1. V3Mo2 intermetallic (R-3m): r2SCAN meta-GGA formation energy per atom -0.12 eV atom⁻¹
2. CoNiCuAl2 intermetallic (P3m1): HSE06 hybrid DFT (remark: doubtful: it includes the strain energy of another functional's geometry) formation energy per atom -0.14 eV atom⁻¹
3. CrRu2Zn intermetallic (P4/mmm): HSE06 hybrid DFT formation energy per atom 0.21 eV atom⁻¹
4. V8Ga2C3N3 (P-3m1): r2SCAN meta-GGA formation energy per atom -0.83 eV atom⁻¹
5. cobalt gallium germanide (CoGaGe) (F-43m): WC (remark: doubtful: it includes the strain energy of another functional's geometry) formation energy per atom -0.21 eV atom⁻¹
6. kyanite (Al2SiO5): DFT-LDA (remark: doubtful: it includes the strain energy of another functional's geometry) formation energy per atom -3.37 eV atom⁻¹ [expt.: formation enthalpy -2591.7 kJ/mol (kyanite, 298.15 K)]
7. Ag10Te4SeS (C2): r2SCAN meta-GGA formation energy per atom -0.04 eV atom⁻¹
8. rhodium silver telluride (RhAgTe4) (P2/m): HSE06 hybrid DFT (remark: doubtful: it includes the strain energy of another functional's geometry) formation energy per atom -0.31 eV atom⁻¹